{"formula": "Ca(ClO4)2", "sg": "Fddd", "case": "compare: mixture", "xc": "PBEsol against the same mixture", "PBEsol decomposition energy ΔE_decomp (compound minus competing-phase mixture) [meV atom⁻¹]": 19}
{"formula": "Cs2BiCuCl6", "sg": "P6_3mc", "xc": "r²SCAN+rVV10", "magnetic moment per atom [μB per atom]": 0.00}
{"formula": "Ta2Os5AlB2", "sg": "P4/mbm", "xc": "DFT (PBE)", "magnetic moment per atom [μB per atom]": 0.00}
{"formula": "Tb2PtAuZn2", "sg": "Pmc2_1", "xc": "DFT (PBE)", "D_calc [g/cm3]": 11.46, "formation energy with respect to competing phases [meV atom⁻¹]": 2, "total density of states (TDOS) at EF [per eV per atom]": 0.52}
{"formula": "TaCo", "sg": "Pm-3m", "xc": "DFT (r2SCAN)", "modulus of elasticity in shear [GPa]": 101, "modulus of elasticity in tension [GPa]": 263}
{"formula": "Cs3AuSn4", "sg": "R3m", "xc": "DFT (r2SCAN)", "mean atomic volume [A^3/atom]": 48.9}
{"formula": "Sr4Sb3", "sg": "I-43d", "xc": "DFT (r2SCAN)", "mean atomic volume [A^3/atom]": 35.7}
{"formula": "Ra2GaTaO6", "sg": "Fm-3m", "xc": "DFT (r2SCAN)", "D_calc [g/cm3]": 9.71, "formation energy with respect to competing phases [meV atom⁻¹]": 31, "cohesive energy [eV atom⁻¹]": 5.96}
{"formula": "Cs2ZrF6", "sg": "P-3m1", "xc": "r²SCAN+rVV10", "theoretical band gap [eV]": 7.67}
{"formula": "V2O3F", "sg": "Imma", "xc": "r²SCAN+U", "magnetic moment per atom [μB per atom]": 0.50}
{"formula": "Na3CoO4", "sg": "I-42m", "xc": "DFT (PBE)", "D_calc [g/cm3]": 2.64, "formation energy with respect to competing phases [meV atom⁻¹]": 20, "cohesive energy [eV atom⁻¹]": 3.82}
{"formula": "K2BaSn4", "sg": "I4/mcm", "xc": "DFT (PBE)", "magnetic moment per atom [μB per atom]": 0.00}